{"compound": "Al4 Cu2 Ni3 Pt1", "space_group": "P3m1, trigonal", "method": "HISS", "calculated electronic band gap [eV]": 0.00}
{"compound": "stannite Cu2HgGeTe4", "method": "r²SCAN+rVV10", "V/N [Å3/atom]": 28.2}
{"compound": "Ir8 Y3 Zr1", "space_group": "Cm, monoclinic", "system": "neutral v_Y (next to 12 Ir, 1 Y and 3 Zr), 36-atom supercell", "method": "hybrid DFT (HSE06)", "remark": "doubtful: the average over energy may be far from the value at the Fermi level itself, and can even change the other way", "near-Fermi-level density of states (DOS, window half-width ≈ 0.4 eV) [states/eV per atom]": 0.574}
{"compound": "Zr2TiTe6", "space_group": "C2/m", "method": "r²SCAN+D3(BJ)", "formation energy per atom [eV/atom]": -0.97}